Computed values

At the r2SCAN + transition-state theory level, low-density a-InGaZnO4 (5.53 g/cm³) with interstitial H (site-averaged) (remark: a learned potential made the glass; not checked against measurements; in r2SCAN it would probably ionise first at some sites) shows a log₁₀ Γ (Γ in s⁻¹), minimum-barrier H hop between metal sites, charge -1, T = 100 °C of 1.2, a log₁₀ Γ (Γ in s⁻¹), minimum-barrier H hop between metal sites, charge -1, T = 250 °C of 4.6 and a log₁₀ Γ (Γ in s⁻¹), minimum-barrier H hop between metal sites, charge -1, T = 400 °C of 6.5.